Calculated properties

1. Cr/InAs(110) (single adatom, bare surface): r2SCAN+rVV10 (remark: this method missed its lab check on barriers; the adatom is metastable, as it's lower once it enters or rearranges the surface; it may sink or react before it hops; it lies within the top layers, so is no ordinary adatom) adatom migration barrier for hopping in the most favourable direction 0.380 eV
2. silicon vacancy near the interface between SiO2 and Si0.75Ge0.25(001) strained to the Si lattice, 7.8 Å into the Si0.75Ge0.25 from interface 1, at a site bonded to 1 Ge + 3 Si: TASK (remark: one site in one model; the same calculation in HSE06 missed its lab check) (0/-1) charge transition level above the VBM of Si0.75Ge0.25 0.22 eV, (-1/-2) charge transition level above the VBM of Si0.75Ge0.25 0.52 eV
3. β-Si3N4 (P63/m), C-for-Si substitution, net spin 0 μB at charge -2 and 1 μB at charge -3: DD-r2SCAN (remark: one charge is never the lowest (negative U)) generalised configuration coordinate offset ΔQ between the -2 and -3 charge states 5.49 amu^½ Å, maximum atomic displacement between charge states -2 and -3 0.89 Å
4. wurtzite CdS, Li in an interstitial position, with the pure elements as reservoirs: HSE06 (remark: a lower state may be missing; not checked against measurements) ΔHf (EF = E_VBM + Eg/2) -1.45 eV, ground-state defect charge for EF − EV = Eg/2 1 e, formation energy in the +1 charge state with the Fermi level at the valence band maximum -2.56 eV
5. TaN (tantalum nitride) (P-6m2), Br trapped at a vacancy of Ta, Br next to 6 N and 7 Ta: r2SCAN+rVV10 on rescaled r2SCAN geometries (remark: not checked against measurements; the small cell strains the interstitial, raising its energy) Eb of interstitial Br to the vacancy (no ZPE, Eb > 0 for attraction) 7.54 eV, energy released when the vacancy captures an interstitial Br atom (positive if exothermic, with r²SCAN zero-point correction) 7.56 eV
6. oxygen interstitial near the heterointerface of an amorphous Al2O3 film on amorphous SiO2, 0.3 Å into the amorphous SiO2 from interface 2, bonded to 1 Al + 1 O + 1 Si at charge 0, bonded to 3 Al at charge -2: HSE06 (remark: one site in one model; its depth differs with its charge) total spin magnetisation in charge state -2 0.00 Bohr magnetons, nearest-neighbor distance of the O atom, to Al, charge state -2 1.766 Å, intrinsic atomic orbital charge, O atom, q = -2 -0.91 e
7. O vacancy near the interface of HfO2/SiO2 on Si(001) (model 2), 0.5 Å into the amorphous SiO2 from interface 1, the upper (001) face of Si against SiO2, total charge 0, reaction: Si-Si + H2O → Si-OH + H-Si: r2SCAN (remark: one path at one site in one model; the bonds that change differ from those named; not checked against measurements) ETS − EIS 2.45 eV, reverse barrier 2.39 eV, ΔE_rxn 0.07 eV
8. V2AlC (P63/mmc), O trapped at a vacancy of Al: PBEsol on rescaled r2SCAN geometries (remark: not checked against measurements) log10 of the vacancy-to-host-atom ratio at which half of the oxygen is trapped at 100 °C -7.0, log10 of the vacancy-to-host-atom ratio at which half of the oxygen is trapped at 400 °C -4.4, log10 of the vacancy-to-host-atom ratio at which half of the oxygen is trapped at 800 °C -3.2
9. amorphous ternary oxide containing gallium and zinc in a mole ratio of 1 to 5, O atom (neighbours Ga at 1.87 Å (which has 4 O), Zn at 1.89 Å (3 O), Zn at 1.99 Å (4 O), Zn at 2.37 Å (4 O); 2.66 Å from the defect) at an O vacancy (charge +2; the missing O was bonded to 1 Ga and 2 Zn; nearest metals Zn at 2.2 Å, Zn at 2.3 Å, Ga at 2.7 Å, Ga at 3.1 Å and Zn at 3.3 Å): HSE06 ΔSCF on r2SCAN geometries (remark: not checked against measurements; a learned potential made the glass; includes a lasting rearrangement of the glass; without the cell's charged background, about 0.2 eV higher per unit of positive charge) O 1s core-level shift (CLS) from the mean O binding energy in the pristine film 0.61 eV
10. hexagonal La2O3 (P-3m1), Ge-for-La substitution complexed with a Si-for-La substitution, charge -1, spin 1/2, about C1 symmetry, nucleus: O with 1 Ge at 1.95 Å and 3 La at 2.40 to 2.43 Å, 1.95 Å from the atom with the most spin: HSE06 (remark: this charge is never the stable one) p-orbital spin population in the atom's PAW sphere 0.032 electrons
11. gaseous InCl(OiPr), name: chloro(isopropoxo)indium: G0W0@ωB97X-D3(BJ)//ωB97X-D3(BJ) (remark: not checked against measurements) vertical ionization energy from occupied level 19 (counted from the HOMO, degenerate levels as one) 25.1 eV, vertical ionization energy from occupied level 20 (counted from the HOMO, degenerate levels as one) 25.2 eV, vertical ionization energy from occupied level 21 (counted from the HOMO, degenerate levels as one) 25.2 eV, vertical ionization energy from occupied level 22 (counted from the HOMO, degenerate levels as one) 30.1 eV
12. aqueous cleavage of the Ge-Ge bond of Ge(OH)-Ge at a corner of a ten-atom cage cut from germanium and capped with H, as on a (111) face (a cluster model of germanium) by water, 3 further explicit waters, in pure water, an alternative to the lowest path found, direct path with no adduct: PBE0-D3(BJ)/SMD//B3LYP-D4 (remark: this method missed its lab check; rough, as a constrained structure stands in for a saddle; ωB97M-V's barriers for Ge and SiGe are far above those from measured etch rates) overall free-energy barrier ΔG‡ (25 °C, largest climb from the reactants or any earlier minimum) 142.3 kJ/mol
13. OH-terminated amorphous SiO2 (4.1 OH nm⁻²), etch step (*O)Si(OH)3 + H2O(g) + H2O(g) → *OH + H2O(g) + Si(OH)4(g) (H2O breaking the last Si-O back bond, with a second H2O as the proton's relay; once the site has reacted with 2 H2O), at the Si that starts bonded to O at 1.62, O at 1.63, O at 1.63 and O at 1.63 Å, whose 1.63 Å bond breaks, 1.45 nm² cell: r2SCAN+rVV10 (remark: one patch of a glass that a learned potential made; one site of one small amorphous model; the saddle may be that of another motion; the surface is metastable, as it has a lower form) change in outward dipole moment per cell from the initial surface to the transition state -0.13 e Å
14. β-Ga2O3 (C2/m), Pd on Ga's site, on the Ga site with 6 O neighbours at a mean 2.00 Å, net spin 1 μB at charge 0 and 2 μB at charge -1: HSE06 acceptor level (0/-) above Ev 3.15 eV, acceptor level (0/-) below Ec 1.06 eV
15. corundum (Al2O3), Hf-for-Al substitution complexed with a native O interstitial, charge +2, C1 symmetry, atom: the defect's O, with 1 O, 1 Al and 1 Hf as neighbours: r2SCAN maximum eigenvalue of the atom's 3×3 on-site Hessian block (all other atoms frozen) 35.5 eV/Å², second-largest eigenvalue of the single-atom Hessian (all other atoms frozen) 21.2 eV/Å², minimum principal value of the onsite force-constant tensor Φii (all other atoms clamped) 10.3 eV/Å²
16. a-In–Ga–Zn–O with cation ratio In:Ga:Zn = 1:3:6, Ga atom (bonded to 4 O; 2.59 Å from the defect) at interstitial H (charge -1; as a hydroxyl; nearest metals Zn at 2.3 Å, Zn at 2.5 Å, Ga at 2.6 Å, Ga at 2.6 Å and Zn at 2.7 Å): LAK on r2SCAN geometries (remark: such values missed their lab check; a learned potential made the glass; it may ionize in a larger cell; metals trap two of the electrons, and in HSE06 such forms are almost never as stable as charge +1) C_Q(⁷¹Ga) -18.3 MHz
17. otherwise H-terminated Si(110), band of the rock of AsH2 bonded to Ge (mixed with the wag of AsH2 bonded to Ge; one mode per cell) at the reacting site after the step AsH3(g) → AsH2* + H* (at two bonded surface atoms (bare Ge and bare Ge)), 1.3 nm² cell: r2SCAN+rVV10 (remark: the product may have lower forms) weight of the assigned motion in the band 66 %
18. monoclinic HfO2, S-for-O substitution complexed with a Ti-for-Hf substitution, charge -1, spin 1/2, on the O site with 3 Hf at a mean 2.08 Å, about C1 symmetry, nucleus: Hf with 7 O at 2.04 to 2.25 Å, 3.24 Å from the atom with the most spin: r2SCAN on HSE06 geometries (remark: hardly checked against measurements for such a metal; the isotropic part lacks core polarization) isotropic hyperfine coupling constant of ¹⁷⁷Hf 7.86 MHz, ¹⁷⁷Hf dipolar HFC A_dip (A∥ = A_iso + 2A_dip) -0.29 MHz
19. gaseous Mn(MeCp)(CO)3, name: tricarbonyl(methylcyclopentadienyl)manganese: G0W0@ωB97X-D3(BJ)//ωB97X-D3(BJ) (remark: not checked against measurements) vertical ionization energy from occupied level 19 (counted from the HOMO, degenerate levels as one) 21.9 eV, vertical ionization energy from occupied level 20 (counted from the HOMO, degenerate levels as one) 22.9 eV, vertical ionization energy from occupied level 21 (counted from the HOMO, degenerate levels as one) 24.4 eV, vertical ionization energy from occupied level 22 (counted from the HOMO, degenerate levels as one) 27.6 eV, vertical ionization energy from occupied level 23 (counted from the HOMO, degenerate levels as one) 34.1 eV
20. InAlP2 (indium aluminum phosphide) (P-4m2), Rh-for-Al substitution: r2SCAN (remark: the spin is unsure) number of unpaired spins in charge state +2 0.0
21. hydroxylated (0001) face of wurtzite-phase ZnO with bridging OH at an areal density of 5.6 nm⁻², band of the Zn-O stretch of OH bonded to Hf and Zn (mixed with the Zn-O stretch of O bonded to Hf and Zn; one mode per cell) at the reacting site after the step O-H* + HfCl4 → O-HfCl3* + HCl, 1.1 nm² cell: rev-vdW-DF2 (remark: not checked against measurements; the slab has an unscreened polarization field; the product may have lower forms) surface-normal component of the infrared intensity per cell 1.3 km/mol
22. TiN(111) with a complete NH monolayer at the would-be N positions, surface N atom (bonded to H and 3 Ti, and to Zn of the adsorbate; 0.1 Å above the adsorbate-free surface's top heavy atom; one of 2 alike) beside the adsorbed product of the step N-H* + ZnEt2 → N-ZnEt* + C2H6, coverage 1.08 per nm²: r2SCAN on r2SCAN+rVV10 geometries (remark: an idealized termination; the product may have lower forms) ground-state Bader charge of N -1.53 e, final-state Bader charge of N, including the core-hole charge -1.39 e
23. Al diffusion along the coincidence interface of Ir(111) with N-terminated TiN(111), matched at 16:13 surface cells, rotated by 13.9°, TiN strained by 0.8% and 0.8%: RPBE (remark: the same calculation in r2SCAN missed its lab check; an idealized interface) E_segr vs the solute in its ground-state site in bulk Ir (<0 = bound) -0.77 eV
24. a-In–Ga–Zn–O with cation ratio In:Ga:Zn = 1:4:1, Ga atom (bonded to 4 O at 1.82 to 1.88 Å) (the 2nd highest in coupling of 3 such), defect-free, quenched sample 6: HSE06 on r2SCAN geometries (remark: such values missed their lab check; a learned potential made the glass; the sign means little, as η is near 1) C_Q(⁷¹Ga) 12.1 MHz